Simulation summary

compound  space group  theory  remark  hole mass (harmonic mean over directions) [m_e]
ordered TiFeRhGa$_{0.5}$Al$_{0.5}$  P$\bar{4}$m2  r²SCAN  doubtful: the gap is so narrow that the bands may be inverted  0.202